Compound  Space group  Functional  Lattice parameter a [Å]  b [Å]  Lattice constant c [Å]  Crystal density [g/cm^3]  Nearest-neighbor distance averaged over all atoms [Å]  Average spacing between neighboring layers [Å]
HfTi3N4Cl4  Cmm2  PBE+D3(BJ)  6.618  7.957  7.830  4.188  2.158  7.830